Calculated properties

Compound, Space group, Method, Calculated band gap Eg [eV]
Sn8TiCd8Cu15Te16S16, "P1, triclinic", r²SCAN+rVV10, 0.07